First-principles data

We ran r2SCAN on the (021) face of BiCu₁₆Al₁₅Se₁₆S₁₆ (space group C2, No. 5) and found that its E_surf is 0.52 J m⁻². We ran r2SCAN on the (101) face of LiBa₄CuO₄(CO₃)₂ (space group I4̄2m, No. 121) (remark: may be polar) and found that its E_surf is 0.73 J m⁻².